1. La5Ga2 in C2/c, No. 15, (001) surface, 13.0 Å thin film: mBEEF electronic DOS in a window of about ±0.2 eV centered on the Fermi energy 1.190 states/eV per atom
2. beta-CsBiS2 in P21/c, No. 14, (001) surface, 7.2 Å thin film: GGA-PBEsol VBM depth below vacuum 4.34 eV